HSEsol gives monoclinic Ti₄N₄SO in No. 8 (+4.5% shear strain between [100] and [010]) a calculated direct band gap of 2.937 eV. EAM (force field) gives CoAl3 in Pm-3m (-2.4% uniaxial strain along [111]) a softest optical mode frequency at q = 0 (negative if unstable) of -31.09 cm⁻¹. r²SCAN+rVV10 gives rhombohedral silver metaphosphate (AgPO₃) in No. 167 (remark: doubtful) a mean density of states in a window of roughly ±0.2 eV centred on EF of 0.161 states/eV per atom. HSEsol predicts that rutile tin dioxide has a calculated direct band gap of 2.228 eV. As measured, it has a band gap of 3.59 eV (rutile, direct forbidden). PBE+D3(BJ) predicts that Li2Ag4S3 in P-3m1 (remark: doubtful) has a mean density of states in a window of roughly ±0.2 eV centred on EF of 0.105 states/eV per atom. GW (G0W0@PBE) gives cubic SrTiO3 in Pm-3m (-0.8% uniaxial strain along [111]) a calculated direct band gap of 3.652 eV. As measured, unstrained SrTiO3 (cubic perovskite, Pm-3m) has a smallest direct gap of 3.75 eV (Γ-Γ). DFT-PBE predicts that Mg4SSeTe2 in P4/mmm has a unit-cell parameter a of 4.038 Å, a unit-cell parameter c of 11.39 Å, a ρ_calc of 4.141 g cm⁻³ and an average nearest-neighbor distance ⟨dNN⟩ of 2.770 Å. DFT-PBE gives trigonal Cr₄Mo₄CN₇ in No. 156 (+1.6% biaxial strain in the (0001) plane) (remark: doubtful) a mean atomic volume of 9.4 Å³/atom.